Simulation summary

Y3Pt5 (Cmcm) | r2SCAN | Fermi-level DOS including spin-orbit effects 0.38 per eV per atom | cohesive energy with SOC 5.94 eV atom⁻¹